Q: What does r²SCAN give for HfVW (121) [#74]?
A: The surface energy is 2.7 J/m2.

Q: What does r²SCAN give for half-Heusler MnCoSb?
A: The formation energy is -0.1 eV/atom.

Q: What does r²SCAN give for Ni2In-type dicobalt germanide?
A: The volume is 12 Å³/atom.

Q: What does r²SCAN give for Sc5PS4 [#71]?
A: The net magnetic moment is 0.0 μB/atom.